Simulation summary

According to HSE06 on r2SCAN geometries, an O atom (bonded to 1 Ga and 3 Zn at 1.86 to 2.03 Å) in amorphous InGaZnO₄ (a-InGaZnO₄) (quenched structure 7, no defects) (remark: such values missed their lab check; a learned potential made the glass) has a C_Q (e²qQ/h) of ¹⁷O of -2.80 MHz.